First-principles data

With r2SCAN+rVV10, we obtain for the reaction N-TaCl4* + NH2 → N-TaCl3(NH2)* + Cl (ligand's substitution by a radical; following N-H* + TaCl5 → N-TaCl4* + HCl; the grafted Ta is bonded to one N of the surface) on θ-TaN(0001) with 1 ML NH on the bulk-continuation N sites (0.89 nm² cell) a Bader charge of the reacting Ta atom at the transition state of 2.60 e, a Bader charge of the reacting Cl atom at the transition state of -0.72 e and a Bader charge of the reacting N atom at the transition state of -1.20 e.